Computed values

compound, symmetry, method, result
ordered W₀.₇₅Mo₀.₂₅, Fm3̄m, r²SCAN, ρ 16.99 g/cm3; energy above the convex hull of competing phases 2 meV per atom; E_coh per atom 7.39 eV/atom; density of states at the Fermi level 0.45 per eV per atom
MgPt5Zn2, I4/mmm, r²SCAN, ρ 15.94 g/cm3; energy above the convex hull of competing phases 24 meV per atom; E_coh per atom 4.74 eV/atom; density of states at the Fermi level 0.45 per eV per atom
Ca₄Sn₃Te₇, R3̄m, r2SCAN+rVV10, ρ 5.22 g/cm3; energy above the convex hull of competing phases 18 meV per atom; E_coh per atom 3.83 eV/atom
Co₆GaB₂, Immm, r²SCAN, ρ 8.53 g/cm3; energy above the convex hull of competing phases 75 meV per atom; E_coh per atom 4.94 eV/atom; density of states at the Fermi level 0.74 per eV per atom